Calculated properties

| compound | space group | case | functional | remark | result | expt. |
|---|---|---|---|---|---|---|
| Ga<sub>4</sub>TeSe<sub>3</sub> | P6<sub>3</sub>mc, No. 186 | +1.5% [1-100] uniaxial strain | rev-vdW-DF2 | doubtful: the gap is so narrow that the bands may be inverted | hole mass (harmonic mean over directions) 0.103 m_e | - |
| 33R-silicon carbide | R3m, No. 160 | +1.2% isotropic strain within the (10-10) plane | DFT (r2SCAN) | - | lattice constant c 84.06 Å; density 3.159 g/cm³; mean distance to the nearest neighbour 1.888 Å; shortest distance from Si to its first shell of neighbours 1.888 Å; longest distance from Si to its first shell of neighbours 1.913 Å; strain normal to the (10-10) plane -0.345 % | unstrained SiC (33R, R3m): a = 3.073, c = 82.94 Å (hexagonal axes); unstrained SiC (4H, P63mc): density = 3.16 g/cm³ |